Calculated properties

We ran r²SCAN+rVV10 on monoclinic (P21/c) Hf0.5Zr0.5O2 with Al on 3.12% of the cation sites and H on 1.56% of the anion sites (stress-free, one quasi-random Zr16Hf15AlO63H cell) (remark: not checked against measurements) and found that its average high-frequency dielectric constant ε<sub>∞</sub> is 4.69.
We ran r²SCAN on an O atom (bonded to 1 Ga and 3 Zn; 3.08 Å from the defect) at an O vacancy (charge 0; the missing O was bonded to 4 Zn; nearest metals Zn at 1.5 Å, Zn at 1.8 Å, Zn at 1.9 Å, Zn at 2.5 Å and Zn at 3.3 Å) in gallium zinc oxide (amorphous, 1 Ga per 5 Zn) (remark: such values missed their lab check; a learned potential made the glass) and found that its NQCC C_Q for ¹⁷O is -3.04 MHz and its EFG asymmetry parameter η is 0.11.
When MoO<sub>2</sub>F<sub>2</sub>* + Al* → MoO<sub>2</sub>F* + AlF* on Mo(110) (14.3 Al/nm² precoverage) (1.12 nm² of surface per periodic cell) is calculated with harmonic transition-state theory on RPBE//rev-vdW-DF2 (remark: an adsorbed state may be short-lived; it may split as it lands; the path may rise further; only an estimate, as no saddle converged; may be too fast, as any rise to the separated fragments isn't counted; further bonds break past the saddle), the common logarithm of the rate constant of the forward reaction in s⁻¹ per site, at 200 °C and unit coverages is 8.6, the common logarithm of the rate constant of the forward reaction in s⁻¹ per site, at 300 °C and unit coverages is 9.5 and the common logarithm of the rate constant of the forward reaction in s⁻¹ per site, at 400 °C and unit coverages is 10.1.
When the reaction Hf* + F* + Si(CH3)3(OCH3)(g) → Hf(OCH3)* + SiF(CH3)3(g) at a top Hf atom (originally bonded to 6 F; already out on the surface, 6.3 Å from its lattice site) on fluorine-terminated m-HfO<sub>2</sub>(-111) with a F surface density of 18.3 nm⁻² (with surface reconstruction, 1.31 nm² surface cell) is calculated with r²SCAN+rVV10 (remark: not checked against measurements; includes a rearrangement of the surface; the surface has many rebuilt forms, and lower ones may exist; the surface is metastable, as it has a lower form), the reaction energy of the ligand's uptake is -0.54 eV.
When a Si atom (bonded to 2 H and 2 N, and to O of the surface) of intact adsorbed SiH2(NEt2)2 on amorphous InGaZnO4 with 6.9 OH per nm² (coverage 0.43 per nm²) is calculated with r²SCAN ΔSCF on r²SCAN+rVV10 geometries (remark: not checked against measurements; one small patch, and a learned potential made the glass; the surface is metastable, as it has a lower form; at best metastable, as a reacted form is lower; a bond of the surface opens), the Si 2p3/2 XPS binding-energy shift referenced to Si bonded to 2 H and 2 N in gaseous H2Si[N(C2H5)2]2 is -0.83 eV, the initial-state part of the Si 2p3/2 shift (relative to Si bonded to 2 H and 2 N in gaseous SiH2(NEt2)2) is 0.37 eV and the final-state (screening) part of the Si 2p3/2 shift (relative to Si bonded to 2 H and 2 N in gaseous SiH2(NEt2)2) is -1.20 eV.
We ran DD-PBE0 on HSE06 geometries on Ca<sub>Hf</sub>-Si<sub>Hf</sub> in monoclinic HfO<sub>2</sub> in P2<sub>1</sub>/c (charge -1, spin 1/2, about C1 symmetry, nucleus: Hf with 7 O at 2.02 to 2.33 Å, 3.54 Å from the atom with the most spin) (remark: this charge is never the stable one) and found that its Voronoi spin population of the atom is -0.001 electrons.
When Y<sub>Al</sub>-O<sub>i</sub> in corundum (Al<sub>2</sub>O<sub>3</sub>) (charge +1, spin 1/2, about C1 symmetry, nucleus: Al with 6 O at 1.77 to 1.96 Å, 1.79 Å from the atom with the most spin) is calculated with r²SCAN on HSE06 geometries, the e²qQ/h of ²⁷Al is -9.65 MHz and the Voronoi spin population of the atom is -0.004 electrons.
When the band of the bend of OH bonded to Hf and Si (mixed with the Si-O stretch of O bonded to Hf and Si; 2 modes per cell) at the reacting site after the step O-HfBr3* + NH3 → O-HfBr2(NH2)* + HBr (earlier: HfBr4 binds at O-H and loses Br as HBr) on α-cristobalite SiO<sub>2</sub>(101) with a single-silanol density of 4.9 nm⁻² (cell covering 1.6 square nanometres) is calculated with HSE06-D3(BJ) (remark: such values missed their lab check in r2SCAN+rVV10; the product may have lower forms), the mean harmonic wavenumber weighted by IR intensity is 1049 cm^-1.
We ran HSE on Rh<sub>Zr</sub> in baddeleyite (ZrO<sub>2</sub>) (charge -2, spin 1/2, about C1 symmetry, nucleus: O with 3 Zr at 2.11 to 2.23 Å and 1 Rh at 2.19 Å, 2.19 Å from the atom with the most spin) (remark: this charge is never the stable one) and found that its oxygen-17 hyperfine interaction tensor eigenvalue closest to zero is -18.6 MHz, its ¹⁷O principal hyperfine coupling constant (middle by magnitude) is -18.7 MHz, its ¹⁷O HFC principal value A<sub>ii</sub> (greatest in magnitude) is -25.6 MHz and its core-polarisation term of the isotropic ¹⁷O HFCC is 0.96 MHz.
When an In atom (bonded to 6 O; 3.58 Å from the defect) at an O vacancy (charge 0; the missing O was bonded to 3 In and 1 Zn; nearest metals In at 1.7 Å, Zn at 1.9 Å, In at 2.5 Å, In at 2.6 Å and In at 3.2 Å) in amorphous mixed oxide of indium, gallium and zinc in the atomic proportions 2:1:3 is calculated with r²SCAN (remark: such values missed their lab check, which had only other elements; a learned potential made the glass; includes a lasting rearrangement of the glass), the ¹¹⁵In NQCC (C_Q) is -148 MHz and the EFG asymmetry parameter η is 0.80.
When the rearranged defect that started as H on the Al site in AlCu in C2/m (started at Al 4i, first neighbor Cu at 2.50 Å, monoclinic angle 125°) is calculated with r²SCAN + defect scattering theory (remark: not checked against measurements; a host atom left its site as it relaxed), the isotropic average of the dilute-limit defect resistivity per at.% is 7.28 μΩ cm per at.%, the specific residual resistivity along the a axis (dilute limit) is 7.34 μΩ cm per at.%, the Δρ<sub>0</sub>,b/c in the dilute limit is 8.24 μΩ cm per at.% and the c-axis residual resistivity per atomic percent in the dilute limit is 5.68 μΩ cm per at.%.
We ran LAK on r²SCAN geometries on bulk ZnSe (F-43m) in which 1.56% of the selenium sites are occupied by iodine (impurity density 3.4×10²⁰ cm⁻³) (neutral dopants in a periodic supercell, undoped r2SCAN lattice parameters, without SOC) (remark: the same calculation in HSE06 missed its lab check) and found that its optical band gap widening of the undoped host with the same number of electrons in the rigid-band model is 0.876 eV, its Drude effective mass of the dopant-free host with as many conduction electrons, modelled with rigid bands is 0.312 m_0 and its unscreened plasma energy of the undoped host in the rigid-band approximation at the same electron concentration is 1.23 eV.